[r2SCAN] Ni₂IrPt₂ (#166): field gradient Vzz (Ni) = 1.24 ×10²¹ V/m², field gradient's asymmetry (Ni) = 0.00, quadrupole coupling size (Ni) = 4.88 MHz, highest NQR line (Ni) = 2.44 MHz